LDA run on rutile TiO2, (110) film clamped to the lattice of MoO2, space group Imma, the ideal rutile cell's axes a ≤ b, single domain at 0 K and fixed strain (remark: the same calculation in r2SCAN+rVV10 missed its lab check; undoped rutile TiO2 comes out much too soft) finished: mean static relative permittivity = 65.0, static k value in the film thickness direction = 62.9, static k-value in the a direction = 49.9, b-axis static k value = 49.9, c-axis static κ = 95.3
r2SCAN run on polar orthorhombic (Pca21) Hf0.5Zr0.5O2 with Lu on 6.25% of the cation sites and compensating vacancies on 1.56% of the O sites, (111) film at 0% biaxial strain, one quasi-random Hf15Zr15Lu2O63 cell (remark: not checked against measurements) finished: mean strain-clamped static permittivity, electronic plus ionic = 23.3, static relative permittivity εr along the film normal at constant strain = 22.9, mean optical dielectric constant = 4.80, static dielectric tensor component ε11 at fixed strain, with 1 along the long axis a = 20.2, clamped static relative permittivity along b = 24.8, static dielectric tensor component ε33 at fixed strain, with 3 along the polar axis c = 24.9